hybrid DFT (HSE06) gives C on N's site next to Sc on Al's site in wurtzite AlN (P63mc) (in its lowest form at each charge) (remark: its two charges lie on unlike sites or axes; not checked against measurements) a (0/3+) charge transition level above the VBM of 0.48 eV, a ∂(ε(+3/0) − E_VBM)/∂P of -10 meV/GPa and a pressure derivative of the (+3/0) level depth below the conduction-band minimum of 54 meV/GPa.
DD-RSH-CAM gives Fe incorporated on the Pb sublattice in rhombohedral PZT 50/50 (Pb2ZrTiO6) (No. 160) (on the 3a site with 9 O neighbours at a mean 2.77 Å) (remark: a lower state may be missing; less sure for a partly filled d or f shell; this method missed its lab check) a (1+/3+) charge transition level above the VBM of 0.31 eV, a (1+/3+) charge transition level below the CBM of 4.10 eV, a (0/1+) charge transition level above the VBM of 1.99 eV and a (0/1+) charge transition level below the CBM of 2.43 eV.